Simulation summary

bare α-quartz SiO2(0001), closed by siloxane bridges, C atom (bonded to H, O and 2 C) of intact adsorbed AlMe2(OiPr), coverage 0.70 per nm² / PBEsol ΔSCF on r2SCAN+rVV10 geometries (remark: its lab check passed, but had no case like this) / C 1s core-level binding energy (CLBE, from the surface's pre-adsorption vacuum level, aligned to one measured peak): 292.24 eV
pristine monoclinic HfO$_2$(-111), C atom (bonded to H, N and 2 C; one of 2 alike) of intact adsorbed SiH3(NiPr2), coverage 0.76 per nm² / HSE06 ΔSCF on r2SCAN+rVV10 geometries (remark: its lab check passed, but had no case like this; at best metastable, as a reacted form is lower) / C 1s core-level binding energy (CLBE, from the surface's pre-adsorption vacuum level, aligned to one measured peak): 290.69 eV
bare (0001) face of beta-Si$_3$N$_4$, C atom (bonded to 3 H and C; 2.0 Å above the adsorbate-free surface's top heavy atom; one of 2 alike) of intact adsorbed AlEt3, coverage 0.67 per nm² / HSE06 ΔSCF on r2SCAN+rVV10 geometries (remark: its lab check passed, but had no case like this; the surface is metastable, as it has a lower form; at best metastable, as a reacted form is lower) / C 1s core-level binding energy (CLBE, from the surface's pre-adsorption vacuum level, aligned to one measured peak): 290.93 eV
O-precovered Ru(0001) (0.25 ML, hcp sites, 2×2), C atom (bonded to H and 2 C) of intact adsorbed 2,2,6,6-tetramethyl-3,5-heptanedione (enol), coverage 0.57 per nm² / RPBE ΔSCF on r2SCAN+rVV10 geometries (remark: its lab check passed, but had no case like this) / C 1s BE (vs. E$_F$, one-point calibration to experiment): 284.07 eV